Calculated properties

compound; symmetry; system; theory; result
hexagonal Ti2ZnN; P63/mmc; biaxial ε_∥ = +1%, (0001) plane; DFT (PBEsol); "density of states within about 0.2 eV of the Fermi energy 0.489 states/eV per atom; strain energy 2.496 meV per atom; mean in-plane stress (negative in compression) 3.379 GPa"
tetragonal CaLaPd; I4mm; -; DFT (PBEsol); "minimum optical phonon frequency ω_min at the Γ point (imaginary modes negative) 77.12 cm^-1; phonon-induced electrical resistivity parallel to the basal plane at 300 K 64.46 micro-ohm cm; 300 K lattice-scattering resistivity along c 95.30 micro-ohm cm; λ 0.700; electronic mean free path ℓ at 300 K 2.317 nm"